First-principles data

We ran PBEsol on TiMn2Ga3 [Cmmm] and found that its min. optical phonon freq. at Γ (imag. as negative) is 142.7 cm-1.
We ran r2SCAN on a neutral iron self-interstitial in FeSb4 [C222_1] (supercell size: 30 atoms) and found that its greatest distance moved by any host atom is 0.244 Å.
When the BaRu2Ge2(010) surface [Fddd] (t_film = 10.5 Å) is calculated with r2SCAN, the surface energy σ is 1.6 J m-2.
When TaCoNiSi3 [R3m] is calculated with PBEsol, the elastic stiffness c33 is 333.6 GPa, the elastic stiffness c44 is 75.33 GPa, the Poisson's ratio (Voigt–Reuss–Hill average) is 0.298, the longitudinal wave velocity of the polycrystalline aggregate is 6.324 km/s, the polycrystalline shear wave velocity is 3.394 km/s and the Debye temperature derived from elastic moduli is 470.3 K.
We ran HSE06 on the Sr6Pt2Pd(11-20) surface [P-31m] (t_film = 11.0 Å) and found that its theoretical energy band gap is 0.0 eV.
When the BaCu2GaS4(100) surface [I-42m] (t_film = 6.3 Å) is calculated with r2SCAN, the surface energy σ is 0.3 J m-2.
We ran HSE06 on the Mg4Sc5Al(110) surface [P4/mmm] (t_film = 5.0 Å) and found that its workfunction is 3.6 eV.
When Mo substituting for Zr (14-fold site) in Zr5Si3 [Fmmm] (1 in 20) is calculated with r2SCAN, the substitution energy E_sub is 0.2 eV.
When Mg5Zn4 [I4/mmm] is calculated with BEEF-vdW, the theoretical energy band gap is 0.0 eV.
When Zn substituting for Au (next to 3 Au and 4 In) in Au3In4Bi3 [P3m1] (1 in 9) is calculated with MS-B86bl, the density of states within about 0.4 eV of the Fermi energy is 0.398 states/eV per atom.
When MnBi2S4 [I4_1/amd] is calculated with optB88-vdW+U, the theoretical widest band gap in the vicinity of the Fermi level is 1.454 eV and the theoretical gap between the highest occupied and lowest unoccupied levels is 1.454 eV.
When tantalum on the tungsten site (next to 5 S and 1 Te) in a sheet of W2S3Te (substitution level 1/12) is calculated with HSE06 (remark: doubtful: the k-mesh, or the interpolation on it, may be too coarse), the workfunction is 5.8 eV.